Computed values

Formula  Symmetry  Case  Method  Result
AlInAs<sub>2</sub>  #164  under 3 GPa  LDA  density of states N(E) averaged over approximately E<sub>F</sub> ± 0.2 eV 0.454 states/eV per atom
RhPt<sub>2</sub>Ni  #156  -  PBEsol  net magnetic moment μ 0.45 μB/atom
CaGaGeH  #156  (0001) plane strained biaxially by +2%  PBE  harmonic average of the effective mass of holes over crystal directions 0.116 mₑ; energy relative to the unstrained structure 6.574 meV per atom; average in-plane stress (tensile positive) 2.902 GPa
Ga<sub>5</sub>AlAs<sub>6</sub>  #8  (001) plane strained biaxially by -0.75%  PBE  m<sub>e</sub>* 0.03 mₑ